LAK on r2SCAN geometries predicts that an H atom (of a hydroxyl; nearest O at 0.978 and 1.86 Å; its O has Zn at 2.03 Å (which has 4 O), In at 2.21 Å (6 O), In at 2.62 Å (6 O)) at an O vacancy holding two H (charge +2; as one H on metal and a hydroxyl; the missing O was bonded to 1 In, 1 Ga and 2 Zn; nearest metals Ga at 1.8 Å, Zn at 2.1 Å, In at 2.3 Å, Zn at 2.5 Å and Zn at 3.3 Å) in amorphous InGaZnO4 (cooled at 270 K/ps) (remark: such values missed their lab check, which had only other elements; a learned potential made the glass) has a quadrupole coupling C_Q of ²H of 0.255 MHz and a field-gradient asymmetry η of 0.06. r²SCAN predicts that an H atom (of a hydroxyl; nearest O at 0.984 and 1.87 Å; its O has Ga at 1.94 Å (which has 4 O), In at 2.23 Å (6 O), In at 2.36 Å (6 O)) at interstitial H (charge -1; as a hydroxyl; nearest metals Ga at 2.6 Å, In at 2.6 Å, Ga at 2.6 Å, In at 2.7 Å and Ga at 3.1 Å) in amorphous In-Ga-Zn-O (In:Ga:Zn = 2:2:1) (remark: such values missed their lab check, which had only other elements; a learned potential made the glass; it may ionize in a larger cell; metals trap two of the electrons, and in HSE06 such forms are almost never as stable as charge +1) has a quadrupole coupling C_Q of ²H of 0.240 MHz and a field-gradient asymmetry η of 0.06. HSE06 on r2SCAN geometries predicts that an H atom (of a hydroxyl; nearest O at 0.988 and 1.95 Å; its O has Zn at 2.03 Å (which has 4 O), Zn at 2.07 Å (4 O), In at 2.27 Å (6 O)) at interstitial H (charge +1; as a hydroxyl; nearest metals Zn at 2.2 Å, Zn at 2.5 Å, Zn at 2.5 Å, In at 2.7 Å and Zn at 3.1 Å) in amorphous In-Ga-Zn-O (In:Ga:Zn = 1:1:2) (remark: such values missed their lab check, which had only other elements; a learned potential made the glass) has a quadrupole coupling C_Q of ²H of 0.232 MHz and a field-gradient asymmetry η of 0.03. r²SCAN gives an H atom (neighbours Ga at 1.70 Å (which has 3 O), Ga at 1.72 Å (3 O); nearest O at 2.67 and 2.73 Å) at an O vacancy holding two H (charge +2; as one H on metal and a hydroxyl; the missing O was bonded to 1 In and 2 Ga; nearest metals Ga at 1.8 Å, Ga at 1.9 Å, In at 2.4 Å, Ga at 3.4 Å and In at 3.8 Å) in amorphous In-Ga oxide (In:Ga = 1:1) (remark: such values missed their lab check, which had only other elements; a learned potential made the glass) a quadrupole coupling C_Q of ²H of 0.082 MHz and a field-gradient asymmetry η of 0.27. HSE06 on r2SCAN geometries predicts that an H atom (neighbours Ga at 1.64 Å (which has 3 O), Ga at 1.87 Å (4 O); nearest O at 2.50 and 2.59 Å) at an O vacancy holding one H (charge +1; as H on metal; the missing O was bonded to 3 Ga; nearest metals Ga at 1.8 Å, Ga at 2.0 Å, Ga at 2.3 Å, Ga at 3.3 Å and Zn at 3.4 Å) in amorphous Ga-Zn-O with Ga:Zn = 2:1 (remark: such values missed their lab check, which had only other elements; a learned potential made the glass) has a quadrupole coupling C_Q of ²H of 0.082 MHz and a field-gradient asymmetry η of 0.23. r²SCAN predicts that an H atom (neighbours In at 1.93 Å (which has 5 O), In at 2.03 Å (6 O); nearest O at 2.53 and 2.59 Å) at interstitial H (charge -1; as H on metal; nearest metals In at 1.9 Å, In at 2.0 Å, In at 2.9 Å, In at 3.0 Å and In at 3.2 Å) in amorphous In₂O₃ (remark: such values missed their lab check, which had only other elements; a learned potential made the glass; usually not the lowest form at this charge; the sign means little, as η is near 1) has a quadrupole coupling C_Q of ²H of -0.025 MHz and a field-gradient asymmetry η of 0.90. r²SCAN gives an H atom (neighbours Ga at 1.61 Å (which has 4 O), Ga at 1.98 Å (4 O); nearest O at 2.44 and 2.60 Å) at an O vacancy holding one H (charge +1; as H on metal; the missing O was bonded to 3 Ga; nearest metals Ga at 1.8 Å, Ga at 2.2 Å, Ga at 2.4 Å, Ga at 3.3 Å and Ga at 3.5 Å) in amorphous Ga-Zn-O with Ga:Zn = 5:1 (remark: such values missed their lab check, which had only other elements; a learned potential made the glass) a quadrupole coupling C_Q of ²H of 0.060 MHz and a field-gradient asymmetry η of 0.39. LAK on r2SCAN geometries gives an H atom (of a hydroxyl; nearest O at 0.977 and 2.10 Å; its O has In at 2.17 Å (which has 5 O), In at 2.32 Å (6 O), In at 2.43 Å (5 O)) at an O vacancy holding two H (charge +2; as one H on metal and a hydroxyl; the missing O was bonded to 3 In; nearest metals In at 2.1 Å, In at 2.5 Å, Zn at 2.8 Å, In at 2.9 Å and Zn at 3.4 Å) in amorphous In-Ga-Zn oxide (In:Ga:Zn = 4:2:3) (remark: such values missed their lab check, which had only other elements; a learned potential made the glass) a quadrupole coupling C_Q of ²H of 0.263 MHz and a field-gradient asymmetry η of 0.03. LAK on r2SCAN geometries gives an H atom (of a hydroxyl; nearest O at 0.981 and 1.86 Å; its O has In at 2.15 Å (which has 6 O), In at 2.24 Å (6 O), In at 2.39 Å (5 O)) at interstitial H (charge +1; as a hydroxyl; nearest metals Ga at 2.6 Å, In at 2.6 Å, Ga at 2.7 Å, In at 2.8 Å and In at 3.0 Å) in amorphous In-Ga-Zn-O (In:Ga:Zn = 2:3:1) (remark: such values missed their lab check, which had only other elements; a learned potential made the glass) a quadrupole coupling C_Q of ²H of 0.243 MHz and a field-gradient asymmetry η of 0.03.